ωB97M-V//ωB97X-D3(BJ) run on gas-phase fragmentation of the Hf(CF₃)Cl₃⁻ anion to Cl⁻ and neutral Hf(CF₃)Cl₂ (remark: not checked against measurements) finished: energy of dissociation at 0 K = 3.42 eV
ωB97M-V//ωB97X-D3(BJ) run on gas-phase dissociation SnCl2(OEt)⁺ → SnCl2 + OEt⁺ (rearranged) (remark: not checked against measurements; the ion is at best metastable) finished: energy of dissociation at 0 K = -0.66 eV
ωB97M-V//ωB97X-D3(BJ) run on cleavage of free CF₃CH₂OH⁺ into CF₃ and CH₂OH with the charge remaining on CF₃, parent molecule: 2,2,2-trifluoroethanol (remark: not checked against measurements) finished: energy of dissociation at 0 K = 2.08 eV
ωB97M-V//ωB97X-D3(BJ) run on gas-phase dissociation MoOCl(NEtMe)⁺ → MoOCl + NEtMe⁺ (rearranged) (remark: not checked against measurements) finished: energy of dissociation at 0 K = 1.09 eV
ωB97M-V//ωB97X-D3(BJ) run on the gas-phase dissociation Ir(MeCp)(chd)⁺ → Ir(MeCp)⁺ + chd, chd: 1,3-cyclohexadiene (remark: not checked against measurements) finished: energy of dissociation at 0 K = 4.37 eV
ωB97M-V//ωB97X-D3(BJ) run on gas-phase dissociation AsEt⁻ → As⁻ + C2H5 (remark: not checked against measurements) finished: energy of dissociation at 0 K = 2.26 eV
ωB97M-V//ωB97X-D3(BJ) run on the gas-phase dissociation Mo(PF3)⁻ → Mo + PF3⁻ (remark: not checked against measurements; a ground state's spin is unsure; spin-contaminated) finished: energy of dissociation at 0 K = 1.43 eV
ωB97M-V//ωB97X-D3(BJ) run on gas-phase dissociation HfCp2(OH)2⁺ → HfCp2(OH) + OH⁺ (remark: not checked against measurements) finished: energy of dissociation at 0 K = 10.05 eV
ωB97M-V//ωB97X-D3(BJ) run on gas-phase dissociation GeMe3(SMe)⁺ → GeMe2(SMe) + CH3⁺ (remark: not checked against measurements) finished: energy of dissociation at 0 K = 4.89 eV
ωB97M-V//ωB97X-D3(BJ) run on dissociation of gaseous SnI₃⁺ into isomerized SnI₂⁺ and atomic I (remark: not checked against measurements) finished: energy of dissociation at 0 K = 1.96 eV
ωB97M-V//ωB97X-D3(BJ) run on LaF⁻ → F⁻ + La (gas phase) (remark: not checked against measurements; includes a large, rough spin-orbit shift; an atom's spin-orbit lowering may be too small) finished: energy of dissociation at 0 K = 3.96 eV
ωB97M-V//ωB97X-D3(BJ) run on gas-phase dissociation BCl2(NHMe)⁺ → BCl2⁺ + NHMe (remark: not checked against measurements) finished: energy of dissociation at 0 K = 3.19 eV
ωB97M-V//ωB97X-D3(BJ) run on gas-phase dissociation RuMe2⁻ → RuMe⁻ + CH3 (remark: not checked against measurements; a ground state's spin is unsure; spin-contaminated) finished: energy of dissociation at 0 K = 2.65 eV
ωB97M-V//ωB97X-D3(BJ) run on gas-phase dissociation Ru(PhEt)(C4H6)⁺ → Ru(C4H6) + PhEt⁺, PhEt: ethylbenzene, ligand: butadiene (remark: not checked against measurements) finished: energy of dissociation at 0 K = 5.50 eV
ωB97M-V//ωB97X-D3(BJ) run on gas-phase dissociation Hf(NMe2)(OH)3⁺ → Hf(OH)3 + NMe2⁺ (remark: not checked against measurements; a ground state's spin is unsure; the ion is taken intact, though it has a lower isomer) finished: energy of dissociation at 0 K = 5.37 eV
ωB97M-V//ωB97X-D3(BJ) run on the gas-phase dissociation TaO2⁺ → TaO + O⁺ (remark: not checked against measurements) finished: energy of dissociation at 0 K = 11.70 eV
ωB97M-V//ωB97X-D3(BJ) run on the gas-phase dissociation SnH2(NH2)⁺ → SnH2⁺ (as loosely held pieces) + NH2 (remark: not checked against measurements) finished: energy of dissociation at 0 K = 2.89 eV
ωB97M-V//ωB97X-D3(BJ) run on anion dissociation (ZrCl(OH)₂⁻ → Zr(OH)₂⁻ + Cl, gas phase) (remark: not checked against measurements) finished: energy of dissociation at 0 K = 5.46 eV
ωB97M-V//ωB97X-D3(BJ) run on gas-phase dissociation TiCl2(NMe2)2⁻ → TiCl(NMe2)2⁻ + Cl (remark: not checked against measurements; a ground state's spin is unsure) finished: energy of dissociation at 0 K = 5.39 eV
ωB97M-V//ωB97X-D3(BJ) run on the gas-phase dissociation RuH2F2⁺ (rearranged) → RuH2F⁺ (rearranged) + F (remark: not checked against measurements) finished: energy of dissociation at 0 K = 4.06 eV
ωB97M-V//ωB97X-D3(BJ) run on gas-phase dissociation ZnMe(SiH3)⁺ → ZnMe⁺ + SiH3 (remark: not checked against measurements) finished: energy of dissociation at 0 K = 1.63 eV
ωB97M-V//ωB97X-D3(BJ) run on SeBr(NH₂)⁺ → NH₂⁺ + SeBr (gas phase) (remark: not checked against measurements) finished: energy of dissociation at 0 K = 5.03 eV
ωB97M-V//ωB97X-D3(BJ) run on gas-phase dissociation GeMe3(SMe)⁺ → GeMe2(SMe)⁺ + CH3 (remark: not checked against measurements) finished: energy of dissociation at 0 K = 1.31 eV
ωB97M-V//ωB97X-D3(BJ) run on the gas-phase dissociation MoCl2(CO)3⁺ → MoCl2(CO)2 + CO⁺ (remark: not checked against measurements) finished: energy of dissociation at 0 K = 6.97 eV
ωB97M-V//ωB97X-D3(BJ) run on gas-phase F-loss channel [SiHFBr]⁺ → [SiHBr]⁺ + F (remark: not checked against measurements) finished: energy of dissociation at 0 K = 6.14 eV
ωB97M-V//ωB97X-D3(BJ) run on the gas-phase dissociation NHMe⁺ (rearranged) → CH3⁺ + NH, parent molecule: methylaminyl radical (remark: not checked against measurements) finished: energy of dissociation at 0 K = 7.15 eV
ωB97M-V//ωB97X-D3(BJ) run on gas-phase dissociation Mo(MeCp)(CO)⁺ → Mo(CO)⁺ + MeCp (remark: not checked against measurements) finished: energy of dissociation at 0 K = 4.01 eV
ωB97M-V//ωB97X-D3(BJ) run on W(OH)₂⁺ → OH⁺ + W(OH) (gas phase) (remark: not checked against measurements; a ground state's spin is unsure) finished: energy of dissociation at 0 K = 11.19 eV
ωB97M-V//ωB97X-D3(BJ) run on gas-phase dissociation Ru(CNMe)⁺ → Ru⁺ + CNMe, CNMe: methyl isocyanide (remark: not checked against measurements; unsure, as CCSD(T) disagrees; an atom's spin-orbit lowering may be too small) finished: energy of dissociation at 0 K = 2.52 eV
ωB97M-V//ωB97X-D3(BJ) run on gas-phase dissociation Ge(OH)(OiPr)⁺ → Ge(OH)⁺ + OiPr (remark: not checked against measurements) finished: energy of dissociation at 0 K = 1.65 eV
ωB97M-V//ωB97X-D3(BJ) run on gas-phase dissociation CH2Ph⁺ → Ph + CH2⁺, parent molecule: benzyl radical (remark: not checked against measurements) finished: energy of dissociation at 0 K = 8.41 eV
ωB97M-V//ωB97X-D3(BJ) run on the gas-phase dissociation GeF2Br⁻ → GeFBr + F⁻ (remark: not checked against measurements) finished: energy of dissociation at 0 K = 3.57 eV